Simulation summary

1. CaTi2In2Ga2 (space group Imm2): r²SCAN+SOC cell volume per atom 20.0 A^3/atom
2. Ti2PtCuAl2 (space group P-6m2, no. 187), (11-20) surface, slab thickness = 8.7 Å: WC DOS near E_F (about ±0.2 eV) 0.972 states/eV per atom
3. SrZrO3 (space group C2/c), (110) surface, 11.1 Å film: HSE12 IP 5.88 eV
4. V10Ge7 (space group P-31m, no. 162), neutral native germanium interstitial (Ge_i), 34 atoms/cell: vdW-DF3-opt2 DOS near E_F (about ±0.4 eV) 0.845 states/eV per atom
5. Sr2CoCuP2 (space group P-6m2, no. 187), (11-20) surface, slab thickness = 3.9 Å: HSE12s (remark: doubtful: it includes the strain energy of another functional's geometry) surface energy 0.62 J/m^2
6. Cu14ZnSn (space group Amm2, no. 38), neutral copper-site vacancy (V_Cu) (site 5 of 7), 48 atoms/cell: hybrid DFT (HSE06) DOS near E_F (about ±0.4 eV) 0.233 states/eV per atom
7. Al8C3N4 (space group R-3m, no. 166), lithium at the aluminum position (Li_Al) (next to 1 C and 3 N), sublattice concentration 1/24: DFT (r2SCAN) ΔE_sub 3.15 eV
8. Ba4MgCuGe4O14 (space group P-4, no. 81): MACE-MPA-0 (machine-learned potential) cell volume per atom 16.9 A^3/atom
9. Co5Pd3 (space group Amm2): MEAM (force field) cell volume per atom 12.6 A^3/atom
10. Ga4Al3As7 (space group R3, no. 146): DFT (r2SCAN) computed largest eigenvalue gap in the neighborhood of the Fermi level 1.660 eV, computed energy gap between occupied and unoccupied states 1.660 eV
11. BaSrTa2N2O4 (space group Cm, no. 8): SCAN directionally averaged hole effective mass (harmonic mean) 0.385 m_e
12. Ag2MnCl5 (space group P1, no. 1): PBEsol+DMFT maximum long-time d-shell magnetic moment in the paramagnetic phase 4.034 μB, maximum instantaneous local moment of a d shell 4.124 μB
13. Nb6FeRh (space group Pm-3, no. 200), neutral antisite iron on the rhodium sublattice (Fe_Rh), 32-atom simulation cell, with respect to the elemental phases: PET-OMat-S (machine-learned potential) formation energy 1.23 eV
14. RbAcIn2Br6 (space group R3, no. 146), magnesium at the indium position (Mg_In) (site 1 of 2), sublattice concentration 1/6: B3PW91 computed largest eigenvalue gap in the neighborhood of the Fermi level 2.140 eV, computed energy gap between occupied and unoccupied states 1.499 eV, net μ_spin per cell 1 μB, largest on-site spin moment 0.181 μB
15. Pd8Al2Sb (space group C2/m, no. 12): PET-MAD-S 1.6 (machine-learned potential) Hill shear modulus 37.24 GPa, Hill Young's modulus E_H 102.5 GPa, Poisson's ratio (Hill) 0.376, longitudinal sound speed in the polycrystalline material 4.303 km s⁻¹, polycrystalline shear wave velocity 1.916 km s⁻¹, Debye characteristic temperature from elastic data 259.4 K
16. MoSSe (space group Pmma, no. 51), neutral sulfur-site vacancy (V_S), 24-atom simulation cell, with respect to the elemental phases: PET-MAD-S 1.6+D3(BJ) (machine-learned potential) formation energy 3.16 eV
17. Pd5Cu4 (space group I4/mmm, no. 139): PET-OMat-S (machine-learned potential) cell volume per atom 13.9 A^3/atom
18. MAX-phase V2GaC, aluminum at the gallium position (Al_Ga), sublattice concentration 1/8: DFT (PBEsol) DOS near E_F (about ±0.4 eV) 0.557 states/eV per atom
19. ScZr4In (space group Cmmm, no. 65): DFT (r2SCAN) cell volume per atom 23.0 A^3/atom
20. Mo3VSe3Te5 (space group P3m1), Al substituting for Mo (site 2 of 3), 1 in 9: hybrid DFT (HSE06) net μ_spin per cell 4.615 μB, largest on-site spin moment 1.596 μB
21. Ag2AlInSe4 (space group C2, no. 5): r²SCANh (remark: doubtful: it includes the strain energy of another functional's geometry) E_mix (ref. AgInSe2 and AgAlSe2, both I-42d) 0.183 meV per atom
22. Hf2TiSiO8 (space group I-4m2), Sc substituting for Ti, 1 in 4: DFT (r2SCAN) net μ_spin per cell 0.961 μB, largest on-site spin moment 0.055 μB
23. Y2ZnO4 (space group C2/m, no. 12), bismuth at the yttrium position (Bi_Y) (site 2 of 2), sublattice concentration 1/8: hybrid DFT (HSE06) computed largest eigenvalue gap in the neighborhood of the Fermi level 3.978 eV, computed energy gap between occupied and unoccupied states 3.978 eV
24. Pd4Ni5 (space group I4/mmm, no. 139): hybrid DFT (HSE06) formation enthalpy -0.20 eV/atom
25. Na5AuBr4 (space group C2/m, no. 12): SOGGA cell volume per atom 25.8 A^3/atom
26. Y2O2BrI (space group P4mm, no. 99), selenium at the bromine position (Se_Br), sublattice concentration 1/4: r²SCAN+D3(BJ) lattice parameter a 3.888 angstrom, c-axis lattice parameter 8.625 angstrom, average nearest-neighbor distance at the 8-coordinate dopant site 3.173 angstrom, ΔV/V (per-atom volumes) -1.020 %
27. LaNi2In (space group R-3m, no. 166), (11-20) surface, slab thickness = 6.6 Å: DFT (PBEsol) surface energy 1.29 J/m^2
28. PuO (space group R-3m), neutral Pu interstitial, 28-atom cell: DFT (r2SCAN) net μ_spin per cell 8.296 μB, largest on-site spin moment 4.689 μB
29. WIrRhAl (space group I4/mmm, no. 139): r²SCAN+D3(BJ)-ATM formation enthalpy -0.66 eV/atom
30. AgIn2 (space group Fm-3m), neutral N interstitial, 24-atom cell: optB88-vdW DOS near E_F (about ±0.4 eV) 0.388 states/eV per atom
31. Lu2NbVO8 (space group C2, no. 5): CHGNet 0.3.0+D3(BJ) (machine-learned potential) Hill shear modulus 41.40 GPa, Hill Young's modulus E_H 113.8 GPa, maximum phonon frequency at Γ (simulation cell) 790.1 cm-1, E_mix (ref. LuNbO4 and LuVO4, both C2/c) -1.592 meV per atom, Poisson's ratio (Hill) 0.374, longitudinal sound speed in the polycrystalline material 5.277 km s⁻¹
32. Mg2HgS3 (space group Fdd2, no. 43), indium at the mercury position (In_Hg), sublattice concentration 1/4: MACE-MPA-0 (machine-learned potential) ΔE_sub -0.59 eV